the cleavage of the Si–Ge bond by aqueous F⁻ in the SiH2(OH)-GeH3 cluster model of SiGe (3 additional explicit water molecules, 1 M etchant, associative mechanism) was studied in r2SCAN-D4/SMD//B3LYP-D4 (remark: this method missed its lab check), where its Gibbs energy change ΔG for forming the prereaction complex from the separated reactants at 25 °C equals 16.2 kJ mol⁻¹, its relative Gibbs energy of intermediate 1 (adduct, 25 °C, separated reactants = 0) equals 29.7 kJ mol⁻¹, its ΔG‡(TS2) with respect to the separated reactants for Si–Ge bond scission at 25 °C equals 30.6 kJ mol⁻¹, its Gibbs free energy of the second intermediate (bond cleaved, new group on the central atom) relative to the separated reactants at 25 °C equals 18.5 kJ mol⁻¹, its free energy of the H-transfer transition state TS3 relative to the isolated reactants at 25 °C equals 12.3 kJ mol⁻¹ and its Gibbs energy ΔG of the post-reactive complex relative to the reactants at infinite separation (25 °C) equals -53.8 kJ mol⁻¹.

the gas-phase reaction Zr(iPr)(OMe)3 → ZrH(OMe)3 + propene was studied in transition-state theory on PBE0-D3(BJ) (remark: not checked against measurements), where its log10 of the high-pressure-limit unimolecular rate constant k∞ in s⁻¹ at 200 °C equals -2.5, its log10 of the high-pressure-limit unimolecular rate constant k∞ in s⁻¹ at 300 °C equals 0.2 and its log10 of the high-pressure-limit unimolecular rate constant k∞ in s⁻¹ at 400 °C equals 2.1.